r2SCAN meta-GGA predicts that Pd₅FeSi₃ [Amm2, no. 38] has a volume per atom of 13.8 Å³/atom.
r2SCAN meta-GGA gives Mg₂Y₂O₅ [P1̄, no. 2] a volume per atom of 12.5 Å³/atom.
r2SCAN meta-GGA predicts that Sc₄B₃Bi [Cm, no. 8] has a volume per atom of 17.1 Å³/atom.
r²SCAN+rVV10 gives Bi2O5 [C2/c] (no spin) a volume per atom of 13.3 Å³/atom.
r2SCAN meta-GGA gives Ca3Zn2S5 [Pnma] a volume per atom of 21.9 Å³/atom.
r2SCAN meta-GGA predicts that Co₃Mn₂Y [P6/mmm, no. 191] has a volume per atom of 14.9 Å³/atom.
r2SCAN meta-GGA predicts that Zn₃Mn₂V₅ [P4/nmm, no. 129] has a volume per atom of 13.8 Å³/atom.
r²SCAN+U gives VAu₅O₄ [P1̄, no. 2] a volume per atom of 16.8 Å³/atom.